Computed values

We ran harmonic transition-state theory on r2SCAN+rVV10//rev-vdW-DF2 on the reaction Ir(CH2CHCHCH2)(Cp)* → Ir(CH2CHCCH2)(Cp)* + H* on Ir(111) precovered with 5.6 CO per nm² (1.61 nm² cell) (remark: the same calculation in rev-vdW-DF2 missed its lab check on clean surfaces' barriers; the barrier may be too low, as DFT didn't follow the whole path; any barrier to entering the layer is left out; the saddle is mainly another motion than the bond's breaking; may be too fast, as any rise to the separated fragments isn't counted) and found that its log10 of the reactive sticking coefficient at 300 °C, neglecting site blocking by the layer is 0.0.
We ran harmonic transition-state theory on rev-vdW-DF2 on the reaction Rh(acac)3* → Rh(CH3C(O)CHC(CH2)O)(acac)2* + H* on Rh(111) precovered with 3.2 C2H5 per nm² (1.57 nm² cell, acac: acetylacetonate) (remark: this method missed its lab check on clean surfaces' barriers; any barrier to entering the layer is left out; may be too fast, as any rise to the separated fragments isn't counted) and found that its log10 of the reactive sticking coefficient at 300 °C, neglecting site blocking by the layer is -0.1.